Computed values

crystal & space group & system & functional & electronic DOS in a window of about ±0.2 eV centered on the Fermi energy [states/eV per atom] \\
\hline
titanium niobium silicide (TiNbSi4) & F222 & (110)-oriented surface, film 6.2 angstroms in thickness & DFT-r2SCAN & 0.574 \\
V4InGaC2 & P-6m2 & (11-20) surface, 5.9 Å film & r²SCAN+rVV10 & 0.527 \\
ruthenium monohydride (RuH) & Fm-3m & (110)-oriented surface, film 8.4 angstroms in thickness & DFT (LDA) & 0.630 \\
VMo3 & Immm & (010) surface, 4.4 Å film & N12 & 1.358 \\